{"formula": "Ga4NP2As", "sg": "I-42m", "xc": "HSE06", "softest optical mode frequency at q = 0 (negative if unstable) [1/cm]": 107.3}
{"formula": "Sb4GaPAs4", "sg": "R3m", "case": "lattice fixed to that of In4GaPAs4", "xc": "PET-MAD-S 1.6 (machine-learned potential)", "remark": "without LO-TO splitting", "highest Γ-point phonon frequency [1/cm]": 219}